DFT results

When the (010) face of Ca2ZrO4 (Pbam) (19.6 Å slab) is calculated with r2SCAN+D3(BJ)-ATM, the theoretical electronic band gap is 3.92 eV.

We ran PBEsol+SOC on the (110) face of USb (uranium antimonide) (Pm-3m) (15.6 Å slab) and found that its DOS within ~0.2 eV of E_F is 2.541 states/eV per atom, its highest spin moment of any atom is 2.363 μ_B and its largest magnitude of the atomic orbital moment μ_L is 2.710 μ_B.

We ran r2SCAN+SOC on the (001) face of ordered Si0.5Sn0.5 (Fmmm) (d_slab = 21.9 Å, hydrogen termination) and found that its ionization energy is 4.05 eV.

We ran PBEsol on NbAu4Ag (P4/mmm) and found that its DOS within ~0.4 eV of E_F is 0.494 states/eV per atom.

We ran PBEsol on ZrAgCu (P-6m2) and found that its DOS within ~0.4 eV of E_F is 0.642 states/eV per atom.

When La2Pd4Ga3Si (C222) is calculated with rev-vdW-DF2, the DOS within ~0.4 eV of E_F is 0.585 states/eV per atom.

When SrBiAsO5 (P-1) is calculated with PBE0, the theoretical largest energy gap near the Fermi level is 5.310 eV and the theoretical E_gap (HOMO-LUMO) is 5.310 eV.

We ran PBEsol on Cs2K2Ta3BiO12 (Fmmm) and found that its formation energy from the elements is -2.25 eV/atom.

When Ti3Cu2Pb3 (P-62m) is calculated with HISS, the DOS within ~0.4 eV of E_F is 0.439 states/eV per atom.

We ran HISS+SOC on PbAl2ZrO6 (P-3m1) and found that its theoretical electronic band gap is 2.35 eV.

When S-site P (P_{S}) in AgCuS (silver copper sulfide) (Cmcm) (1/8 substitution) is calculated with BLYP+D3(BJ) (remark: doubtful: it includes the strain energy of another functional's geometry), the energy of substitution is 1.06 eV.

We ran r2SCAN on the (11-20) face of HfTe (P-6m2) (5.5 Å slab) and found that its mean nearest-neighbour (NN) spacing is 2.878 Å, its vertical distance between the film's topmost and bottommost nuclei is 4.534 Å and its shortest interatomic contact is 2.857 Å.